Calculated properties

Task: estimate the DFT-LDA result for the nonpolar orthorhombic Pbcn polymorph of HfO2 at cation fractions of 3.12% Si and 3.12% Sn (stress-free, Hf30SiSnO64 SQS supercell, one configuration) (remark: not checked against measurements).
Answer: energy relative to the polar Pca21 phase 83.6 meV per formula unit

Task: estimate the DFT (PBEsol) result for antipolar orthorhombic (Pbca) ZrO2 co-doped with 3.12 cat.% Sc and 3.12 cat.% V (stress-free, Zr30ScVO64 SQS supercell, one configuration) (remark: not checked against measurements).
Answer: energy relative to the polar Pca21 phase -4.1 meV per formula unit

Q: What does DFT (PBEsol) give for monoclinic (P21/c) Hf0.5Zr0.5O2 with Y on 6.25% of the cation sites and P on 6.25% of the cation sites (stress-free, one quasi-random Hf14Zr14Y2P2O64 cell) (remark: not checked against measurements)?
A: The energy relative to the polar Pca21 phase is -52.7 meV per formula unit.

Q: What does DFT (PBEsol) give for monoclinic (P21/c) Hf0.5Zr0.5O2 with La on 6.25% of cation sites and H on 3.12% of anion sites (stress-free, Hf15Zr15La2O62H2 SQS supercell, one configuration) (remark: not checked against measurements)?
A: The energy relative to the polar Pca21 phase is -27.7 meV per formula unit.

Q: What does r2SCAN meta-GGA give for monoclinic (P21/c) HfO2 with Mg on 6.25% of the cation sites and Mo on 6.25% of the cation sites (stress-free, one quasi-random Hf28Mg2Mo2O64 cell) (remark: not checked against measurements)?
A: The energy relative to the polar Pca21 phase is -52.5 meV per formula unit.

Task: estimate the r2SCAN meta-GGA result for P21/c Hf0.5Zr0.5O2 with 6.25% of the cations replaced by Mg and 12.5% by Nb (stress-free, Hf13Zr13Nb4Mg2O64 SQS supercell, one configuration) (remark: not checked against measurements).
Answer: energy relative to the polar Pca21 phase -67.4 meV per formula unit

Task: estimate the r2SCAN+rVV10 result for antipolar orthorhombic (Pbca) ZrO2 with S on 1.56% of the anion sites (Zr32O63S supercell, zero stress) (remark: not checked against measurements).
Answer: energy relative to the polar Pca21 phase -16.0 meV per formula unit

Task: estimate the r2SCAN meta-GGA result for anion-site S-doped P21/c monoclinic ZrO2 at 3.12% of anion sites (Zr32O62S2 supercell, zero stress) (remark: not checked against measurements).
Answer: energy relative to the polar Pca21 phase -55.4 meV per formula unit

Task: estimate the r2SCAN meta-GGA result for antipolar Pbca-HfO2 with 12.5% of the host cations replaced by europium and 3.12% of the oxygen sites left vacant to compensate (stress-free, Hf28Eu4O62 SQS supercell, one configuration) (remark: not checked against measurements).
Answer: energy relative to the polar Pca21 phase -1.7 meV per formula unit

Q: What does r2SCAN+rVV10 give for tetragonal Hf0.5Zr0.5O2:Ge,Ti (P42/nmc, 6.25% Ge and 6.25% Ti relative to all cations) (stress-free, Hf14Zr14Ge2Ti2O64 SQS supercell, one configuration) (remark: this method missed its lab check)?
A: The energy relative to the polar Pca21 phase is -1.2 meV per formula unit.

Task: estimate the DFT (PBEsol) result for monoclinic Hf0.25Zr0.75O2, space group P21/c, doped with scandium (12.5% of cation sites) and containing 3.12% compensating oxygen vacancies (stress-free, Zr21Hf7Sc4O62 SQS supercell, one configuration) (remark: not checked against measurements).
Answer: energy relative to the polar Pca21 phase -48.2 meV per formula unit

Task: estimate the DFT-LDA result for antipolar Pbca-HfO2 with 6.25% of the host cations replaced by europium and 1.56% of the oxygen sites left vacant to compensate (stress-free, Hf30Eu2O63 SQS supercell, one configuration) (remark: not checked against measurements).
Answer: energy relative to the polar Pca21 phase -10.6 meV per formula unit

Task: estimate the DFT-LDA result for antipolar orthorhombic (Pbca) Hf0.5Zr0.5O2 with Eu on 6.25% of the cation sites and compensating vacancies on 1.56% of the O sites (stress-free, one quasi-random Hf15Zr15Eu2O63 cell) (remark: not checked against measurements).
Answer: energy relative to the polar Pca21 phase -11.3 meV per formula unit

Q: What does DFT (PBEsol) give for monoclinic (P21/c) Hf0.5Zr0.5O2 with La on 6.25% of the cation sites, Gd on 6.25% of the cation sites and compensating vacancies on 3.12% of the O sites (stress-free, one quasi-random Hf14Zr14La2Gd2O62 cell) (remark: not checked against measurements)?
A: The energy relative to the polar Pca21 phase is -16.5 meV per formula unit.

Task: estimate the DFT (PBEsol) result for monoclinic (P21/c) HfO2 with Y on 6.25% of the cation sites, Gd on 6.25% of the cation sites and compensating vacancies on 3.12% of the O sites (stress-free, one quasi-random Hf28Y2Gd2O62 cell) (remark: not checked against measurements).
Answer: energy relative to the polar Pca21 phase -33.1 meV per formula unit

Q: What does r2SCAN meta-GGA give for monoclinic (P21/c) Hf0.5Zr0.5O2 with Sc on 6.25% of the cation sites and Cl on 3.12% of the anion sites (stress-free, one quasi-random Hf15Zr15Sc2O62Cl2 cell) (remark: not checked against measurements)?
A: The energy relative to the polar Pca21 phase is -58.3 meV per formula unit.

Task: estimate the r2SCAN meta-GGA result for P21/c ZrO2 with 3.12% of the cations replaced by Ba and 6.25% by Nb (stress-free, Zr29Nb2BaO64 SQS supercell, one configuration) (remark: not checked against measurements).
Answer: energy relative to the polar Pca21 phase -40.5 meV per formula unit

Q: What does DFT-LDA give for antipolar orthorhombic (Pbca) ZrO2 with Sc on 3.12% of the cation sites and H on 1.56% of the anion sites (stress-free, one quasi-random Zr31ScO63H cell) (remark: not checked against measurements)?
A: The energy relative to the polar Pca21 phase is -12.0 meV per formula unit.

Task: estimate the DFT (PBEsol) result for tetragonal P42/nmc Hf0.25Zr0.75O2 with Ca substituting 3.12% of the cation sites and charge-compensating vacancies on 1.56% of the O sites (stress-free, Zr24Hf7CaO63 SQS supercell, one configuration) (remark: the same calculation in r2SCAN+rVV10 missed its lab check).
Answer: energy relative to the polar Pca21 phase 22.9 meV per formula unit

Task: estimate the DFT (PBEsol) result for antipolar ZrO2 (orthorhombic, Pbca, No. 61) with cation-site occupancies of 3.12% Y and 3.12% Gd and a compensating O-site vacancy fraction of 1.56% (stress-free, Zr30YGdO63 SQS supercell, one configuration) (remark: not checked against measurements).
Answer: energy relative to the polar Pca21 phase -6.5 meV per formula unit

Q: What does r2SCAN+rVV10 give for antipolar orthorhombic (Pbca) Hf0.5Zr0.5O2 co-doped with 3.12 cat.% Ga and 3.12 cat.% P (stress-free, Hf15Zr15GaPO64 SQS supercell, one configuration) (remark: not checked against measurements)?
A: The energy relative to the polar Pca21 phase is 1.0 meV per formula unit.

Task: estimate the DFT (PBEsol) result for antipolar orthorhombic (Pbca) Hf0.75Zr0.25O2 with Sc on 6.25% of the cation sites and compensating vacancies on 1.56% of the O sites (stress-free, one quasi-random Hf23Zr7Sc2O63 cell) (remark: not checked against measurements).
Answer: energy relative to the polar Pca21 phase -13.2 meV per formula unit

Task: estimate the DFT-LDA result for tetragonal (P42/nmc) Hf0.75Zr0.25O2 with Ca on 3.12% of the cation sites and compensating vacancies on 1.56% of the O sites (stress-free, one quasi-random Hf23Zr8CaO63 cell) (remark: the same calculation in r2SCAN+rVV10 missed its lab check).
Answer: energy relative to the polar Pca21 phase 31.2 meV per formula unit

Task: estimate the HSE06 on r2SCAN+rVV10 geometries result for P21/c HfO2 with 3.12% of the cations replaced by Sr and 6.25% by Nb (stress-free, Hf29Nb2SrO64 SQS supercell, one configuration) (remark: not checked against measurements).
Answer: energy relative to the polar Pca21 phase -61.8 meV per formula unit